Simulation summary

Crystal, Symmetry, Case, Method, Remark, ω_max(Γ) [cm-1]
Pt2SSe, P-4m2, -3% uniaxial strain along [110], DFT-PBEsol, without LO-TO splitting, 433